DFT results

crystal	space group	case	functional	remark	result
reaction RuH(PF3)3⁺(g) → RuH(PF3)2⁺(g) + PF3(g)	-	-	ωB97M-V//ωB97X-D3(BJ)	not checked against measurements	dissociation energy at 0 K 1.51 eV
1 ML pseudomorphic Rh/Ir(111)	-	-	r2SCAN+rVV10	the added element's arrangement is assumed	d-band centre of top-layer Rh relative to the Fermi level -1.93 eV
O-terminated TiN(111) (1 ML of O on the sites of the next N layer, with H on one third of the O atoms)	-	surface O atom (bonded to 3 Ti; accepting an H bond from F; 0.1 Å below the adsorbate-free surface's top heavy atom) beside reacted ClF3 (split into Cl (on Ti), 2 × F (on Ti) and HF (with H from the slab, with no bond to the surface)), coverage 1.08 per nm²	r2SCAN+rVV10	an idealized termination; other products may be lower	shortest bond length O-Ti 1.94 Å; longest bond length O-Ti 2.06 Å; hydrogen-bond length from H to its acceptor (accepted from F) 1.81 Å
WCl5	#12	-	rev-vdW-DF2	open d shells are described poorly without a U; only collinear orders in a small cell were searched	net magnetic moment per formula unit 0.66 μB; largest atomic moment 0.69 μB
antifluorite Ir2P	-	r2SCAN structure	GGA-PBEsol	the lattice has imaginary phonons at 295 K in one or more functionals	mean Fermi velocity 11.2 ×10⁵ m/s
Pd3Bi2S2	I213	r2SCAN structure	r2SCAN + SOC	-	mean Fermi velocity 5.40 ×10⁵ m/s
monoclinic ZrO2	-	vacant Zr site, charge -4, atom: O with 2 Zr at 1.93 to 2.02 Å, 2.2 Å from the defect	r2SCAN ΔSCF	such values missed their lab check	core-level O 1s binding-energy shift (relative to the same site in the perfect crystal) -1.48 eV; core-level O 1s binding-energy shift (relative to the mean over O's sites in the perfect crystal) -1.70 eV; initial-state part of the O 1s shift (relative to the same site in the perfect crystal) -1.35 eV; final-state (screening) part of the O 1s shift (relative to the same site in the perfect crystal) -0.13 eV
Pb2Bi2Te5	P-3m1	r2SCAN structure	r²SCAN	without dispersion, so weakly bound layers or chains may lie too far apart; its Fermi surface is small, so slight doping could change this greatly; it has a gap, or nearly one, in some functional, so may be no metal	product ρλ of resistivity and mean free path (constant mean free path, along a) 256 ×10⁻¹⁶ Ω m²; product ρλ of resistivity and mean free path (constant mean free path, along c) 861 ×10⁻¹⁶ Ω m²; product ρλ of resistivity and mean free path (constant mean free path, from the conductivity's mean over directions) 334 ×10⁻¹⁶ Ω m²
a-Al2O3 with a surface OH coverage of 7.2 per nm²	-	full inhibitor layer of (3-aminopropyl)triethoxysilane (bound by APTES + OH* → SiC9H22NO3* + H2O), 1.11 nm² cell, 2.7 molecules per nm²	ωB97M-V//r2SCAN+rVV10	r2SCAN+rVV10 missed its lab check on layers' densities and losses; another form of the layer is likelier; one patch of a glass that a learned potential made; some protons have moved; the full layer is unfavourable at 200 °C and 100 Pa; the slab has a lower form	mean reaction energy per molecule -0.61 eV; reaction energy of putting back the most weakly held molecule -0.40 eV
clean W(110)	-	(cyclopentadienyl)tris(dimethylamido)hafnium adsorbed on a full inhibitor layer of methanesulfonic acid (bound by MeSO3H → CH3SO3* + ½ H2; 6.1 per nm²), less one molecule per cell,, 1.48 nm² cell	transition-state theory on r2SCAN+rVV10	not checked against measurements; with estimated vibrations	Arrhenius activation energy of molecular desorption (250 °C) 0.75 eV; log10 of the prefactor of molecular desorption in s⁻¹ (250 °C) 19.1; log10 of the rate constant of molecular desorption in s⁻¹ (150 °C) 10.1; log10 of the rate constant of molecular desorption in s⁻¹ (250 °C) 11.9; log10 of the rate constant of molecular desorption in s⁻¹ (350 °C) 13.0
H-terminated Si(111) (initially one H per surface Si) with 0.9 H atoms per nm² replaced by Br	-	recoil ejection of Br from the surface, kick along the outward normal to the Br atom, which has 1 Br-Si bond to the surface and is outermost, 1.15 nm² cell at 0 K	PBEsol on r2SCAN geometries	the same calculation in r2SCAN missed its lab check on differences between elements' cohesive energies	frozen-atom removal energy (to take neutral Br far away with every atom frozen) 3.89 eV
dehydrated amorphous SiO2 with strained, exposed Si sites and 1.4 free OH/nm²	-	Si atom (in C3H9Si; bonded to 3 C, and to O of the surface) of reacted SiHMe3 (split into C3H9Si (on O) and H (on Si)), coverage 0.69 per nm²	PBEsol ΔSCF on r2SCAN+rVV10 geometries	its lab check passed, but had no case like this; one small patch, and a learned potential made the glass; the surface is metastable, as it has a lower form; other products may be lower	core-level Si 2p3/2 binding energy (from the vacuum level of the adsorbate-free surface, calibrated to one measured line) 106.50 eV; core-level Si 2p3/2 binding-energy shift (relative to the substrate's own line) -2.07 eV
SrTiO3 (perovskite, 8 f.u. cell, 4 Y in place of Sr, 4 Al in place of Ti)	-	one quasi-random cell, stress-free, space group P1, pseudocubic axes a ≤ b ≤ c, single domain at 0 K and fixed strain	r2SCAN+rVV10 with PBEsol's Born charges and ε∞	this method missed its lab check; the cell is polar, so this may be a frozen ferroelectric's response; omits the quantum motion that keeps real SrTiO3 non-polar	mean static permittivity 45.7; static permittivity along a 51.0; static permittivity along b 41.7; static permittivity along c 44.5
isolated neutral Y–Y atom pair	-	lowest electronic state found, spin-unrestricted	scalar-relativistic ωB97M-V	unlike r2SCAN's	net number of unpaired spins (1.8 Å apart) 0.00; net number of unpaired spins (2.4 Å apart) 0.00
amorphous In-Ga-Zn oxide (In:Ga:Zn = 1:1:4)	-	Zn atom (neighbours O at 2.07, 2.10, 2.13 and 2.27 Å; H at 1.67 Å; nearest metal In at 2.80 Å; 1.67 Å from the defect) at an O vacancy holding one H (charge -1; as H on metal; the missing O was bonded to 1 In and 3 Zn; nearest metals Ga at 1.5 Å, In at 1.8 Å, Zn at 2.5 Å, Zn at 2.6 Å and Zn at 3.3 Å)	LAK on r2SCAN geometries	such values missed their lab check; a learned potential made the glass; metals trap two of the electrons, and in HSE06 such forms are almost never as stable as charge +1	quadrupole coupling C_Q of ⁶⁷Zn -17.5 MHz; field-gradient asymmetry η 0.76
combined attack of HF and H3O⁺ on a Si(OH)3-OSiH3 cluster representing SiO2 with Si–O bond rupture in aqueous medium	-	3 further explicit waters, etchant at 1 mol/L, its parts already together, associative path	ωB97M-V/C-PCM//B3LYP-D4	this method missed its lab check	Gibbs energy of the reactant complex relative to the separated reactants (25 °C) 28.6 kJ/mol; Gibbs energy of the first transition state relative to the separated reactants (Si-F forms and H transfer, 25 °C) 73.5 kJ/mol; Gibbs energy of the first intermediate relative to the separated reactants (adduct, 25 °C) 50.9 kJ/mol; Gibbs energy of the second transition state relative to the separated reactants (H transfer, 25 °C) 51.8 kJ/mol; Gibbs energy of the second intermediate relative to the separated reactants (adduct, 25 °C) 36.7 kJ/mol; Gibbs energy of the third transition state relative to the separated reactants (Si-O breaks, 25 °C) 38.4 kJ/mol
a free-standing (111) film of 5 cation layers cut from non-polar orthorhombic (Pbcn) Hf0.5Zr0.5O2	-	indexed on a 4.9 × 5.7 × 5.2 Å cell, Hf and Zr in alternate planes, with 2 H2O taken up on each face per 48 Å² cell	PBEsol on r2SCAN+rVV10 geometries	not checked against measurements; sensitive to the arrangement of H	magnitude of the difference between its faces' vacuum levels 0.16 eV
reaction 3 Ir(acac)(CO)2(g) + 5 SiH3N(CH3)2(g) → Ir3Si5(s) + 3 CH3C(O)CHCCH2(g) + 2 CH3NCH2(g) + 3 HCN(g) + 9 CO(g) + 35/2 H2(g)	-	acac: acetylacetonate	rev-vdW-DF2	this method missed its lab check, putting depositions too far uphill	electronic reaction energy 19.31 eV; reaction free energy with each gas at 1 bar (200 °C) -1.27 eV; reaction free energy with each gas at 1 bar (300 °C) -4.82 eV; reaction free energy with each gas at 1 bar (400 °C) -8.39 eV
rutile GeO2	#136	N atom occupying an O lattice site, neutral, 1 unpaired electron, 1e20 defects/cm³	r2SCAN + T-matrix and Boltzmann transport	this method missed its lab check; leaves out scattering by the defect's spin or reorientation	lattice thermal conductivity at 300 K (perpendicular to c) 43.6 W/(m K); lattice thermal conductivity at 300 K (along c) 69.3 W/(m K)
sphalerite-type ZnO with Be occupying 4.17% of the cation sublattice	-	stress-free, one quasi-random Zn46Be2O48 cell	LDA	not checked against measurements	energy relative to the wurtzite phase 11.4 meV per formula unit
SiHCl* dissociation to SiH* + Cl* on Si-terminated PtSi(011) (cell axes ordered b < a < c)	-	-	r2SCAN+rVV10//rev-vdW-DF2	not checked against measurements	reaction energy (each species adsorbed separately) -0.53 eV
gas-phase dissociative ionization e⁻ + Rh(acac)(C2H4) → Rh(acac)⁺ + C2H4 + 2 e⁻	-	acac: acetylacetonato	ωB97M-V//ωB97X-D3(BJ)	not checked against measurements	thermochemical threshold energy at 0 K 8.72 eV
free pair of neutral gallium and strontium atoms	-	lowest electronic state found, relative to the separate atoms	scalar-relativistic r2SCAN	not checked against measurements	interaction energy (0.25 Å apart) 11904.8 eV; interaction energy (0.3 Å apart) 7642.4 eV; interaction energy (0.35 Å apart) 5124.0 eV; interaction energy (0.4 Å apart) 3580.5 eV; interaction energy (0.45 Å apart) 2551.8 eV; interaction energy (0.5 Å apart) 1869.4 eV
wurtzite GaN with silicon substituted on 6.25% of cation sites and a compensating cation-vacancy concentration of 2.08% of cation sites	-	stress-free, one quasi-random Ga44Si3N48 cell, uniform polarization reversal through the layered hexagonal structure	LDA	the same calculation in r2SCAN+rVV10 missed its lab check; real films switch at far lower fields	intrinsic coercive field from the path's steepest slope (forward) 40.3 MV/cm; intrinsic coercive field from the path's steepest slope (backward) 40.3 MV/cm
Al3Sc	Pm-3m	free-standing 0.71 nm thick (111) film, 3 atomic layers, with 3.5 O atoms/nm² adsorbed in an ordered layer on the top face, 300 K, current along [10-1]	r²SCAN	not checked against measurements; for the clean film: very sensitive to the Fermi level	ratio to the clean film's ballistic conductance (along the same crystal direction) 1.04
[Ni(CH3S)(H2O)5]⁺(aq)	-	octahedral, triplet, ligand bound by 1 thiol S; ligand, in any protonation state: methanethiolate	ωB97M-V/SMD//B3LYP-D4 with 12 explicit outer waters	-	total intrinsic atomic orbital charge on the outer waters 0.25 e
one Ni atom on free-standing intact monolayer h-BN under 6% biaxial tension	-	-	r2SCAN+rVV10	this method missed its lab check	binding energy (at its deepest site, against the free atom, positive if bound) 1.13 eV; energy relative to the free atom (at the transition state for passing through) 0.79 eV; energy relative to bulk Ni (at its deepest site) 3.72 eV; energy relative to bulk Ni (at the transition state for passing through) 5.64 eV
polar tetragonal (P4mm) BaTiO3(001) slab between the (001) faces of two short-circuited chromium electrodes	-	16 cation planes thick, ending in TiO2 below and BaO above, bcc Cr strained to fit the film, single domain, polarized away from the top interface	r2SCAN+rVV10	not checked against measurements; an interface reacted	out-of-plane strain in the film's middle (relative to the bulk at the same in-plane lattice) 0.1 %
free pair of neutral arsenic and lead atoms	-	lowest electronic state found, spin-unrestricted	scalar-relativistic LDA	unlike r2SCAN's	net number of unpaired spins (0.4 Å apart) 3; net number of unpaired spins (0.5 Å apart) 1; net number of unpaired spins (0.6 Å apart) 1
free pair of neutral xenon and bismuth atoms	-	lowest electronic state found, the interaction energy over the bare nuclei's repulsion	scalar-relativistic r2SCAN	not checked against measurements; lacks spin-orbit coupling, which matters here	screening function (1.2 Å apart) 0.00332; screening function (1.3 Å apart) 0.00247; screening function (1.4 Å apart) 0.00186; screening function (1.5 Å apart) 0.00141; screening function (1.6 Å apart) 0.00108; screening function (1.8 Å apart) 0.000621
β-ZrF4(-111)	-	reaction ZrBr* + F* + HBr(g) → ZrBr2* + HF(g) at a top Zr atom (originally bonded to 6 F), 1.80 nm² cell	HSE06-D3(BJ)//r2SCAN+rVV10	not checked against measurements; a state may be metastable	reaction energy of the ligand's uptake 0.38 eV
Ge-terminated Si(001)-(2×1), clean apart from the reaction site, with Ge as the top atomic layer	-	reaction Cl* + H* → HCl(g) (recombinative desorption) at the two atoms of one dimer (Ge-Cl and Ge-H), 2.36 nm² cell	r2SCAN+rVV10	not checked against measurements	reaction energy (to the separated products) 1.96 eV; reaction energy (to the adsorbed products, before desorption) 1.62 eV; desorption energy of the gaseous product 0.34 eV